Computed values

Crystal, Space group, System, Method, Remark, Result, experiment
La2AlRhO6, "P21/c, monoclinic", -, DFT (r2SCAN), -, volume 11.7 A^3/atom, -
Co5Ni2Pt5, P-1, (001) surface, DFT (r2SCAN), -, work function Φ 5.02 eV, -
Ti5Pt2C4, "R-3m, rhombohedral", -, DFT (r2SCAN), -, magnetic moment 0.00 μB/atom, -
NaLi4CuAs2, Cc, -, DFT (r2SCAN), -, crystal density 3.39 g/cm³; E_coh per atom 2.75 eV atom⁻¹, -
Hf3Zr3Os4Tl3, "I4mm, tetragonal", -, DFT (r2SCAN), the magnetic order is undecided, maximum magnetic moment on an individual atom 0.15 Bohr magnetons; magnetisation μ_0M 0.00 T; magnitude of the spin polarisation P at the Fermi energy 0.00 %; magnetic energy difference ΔE = E_other − E_FM (lowest-energy other order) -1 meV per magnetic atom, -
HoCuZn2O4, "P-3m1, trigonal", (10-10) facet, DFT (r2SCAN), 4f levels left out, E_vac − E_VBM 4.59 eV, -
HfAl4C4, "P63mc, hexagonal", -, hybrid DFT (HSE06), -, calculated direct gap E_g^dir 1.40 eV; calculated band-gap energy (incl. SOC) 0.64 eV, -
Cs2PdAuI5, "P4/mmm, tetragonal", (102) facet, DFT (r2SCAN), -, γ_surf 0.05 J m-2, -
CuInSe2, Pbam, -, r²SCAN+rVV10, -, E_form -0.41 eV atom⁻¹, CuInSe2 (I-42d): formation enthalpy = -200 kJ/mol
Sc2GeTe4, C2/m, -, r²SCAN+rVV10, -, shear modulus 25 GPa; Young's modulus E 63 GPa, -
TaSe2Br2, "C2/m, monoclinic", -, hybrid DFT (HSE06), -, calculated VBM–CBM gap 1.51 eV, -
LuIn3O6, I212121, -, DFT (r2SCAN), -, magnetic moment 0.00 μB/atom, -